According to rev-vdW-DF2, c-[C(CHCH$_2$)CCCHCH]* + O* → c-[C(CHCH)CCCHCH]* + OH* on Ru(10-15) has a C-H distance in the transition state (breaking bond) of 1.35 Å, a H-O distance in the transition state (forming bond) of 1.32 Å, a magnitude of the transition state's imaginary frequency (rigid slab) of 1468 cm-1, a net Bader charge on the adsorbate in the transition state of -1.82 e and a zero-point correction to the forward barrier of -0.19 eV.
At the rev-vdW-DF2 level, CH$_3$C(CH$_2$)N* + O* → CH$_3$C(CH)N* + OH* on Mo(111) shows a C-H distance in the transition state (breaking bond) of 1.43 Å, a H-O distance in the transition state (forming bond) of 1.33 Å, a magnitude of the transition state's imaginary frequency (rigid slab) of 1434 cm-1, a net Bader charge on the adsorbate in the transition state of -2.25 e and a zero-point correction to the forward barrier of -0.10 eV.